Computed values

| Formula | Space group | System | Method | Remark | Isotropic ¹¹⁹Sn hyperfine coupling constant A_iso [MHz] | ¹¹⁹Sn dipolar hyperfine coupling T (A∥ = a_iso + 2T) [MHz] |
|---|---|---|---|---|---|---|
| rutile tin dioxide | P4₂/mnm | palladium substitutional on tin, charge +1, spin 1/2, about C2v symmetry, nucleus: Sn with 6 O at 2.06 to 2.09 Å, 4.87 Å from the atom with the most spin, mean of 4 alike | DD-PBE0 on HSE06 geometries | the isotropic part lacks core polarization | 11.5 | -0.45 |